{"formula": "HfZrTiSe6", "sg": "P312", "xc": "rev-vdW-DF2", "atomic volume [Å^3/atom]": 23.8}
{"formula": "Cu2ZnIn2Se5", "sg": "Cm", "xc": "MACE-MPA-0 (machine-learned potential)", "atomic volume [Å^3/atom]": 25.1}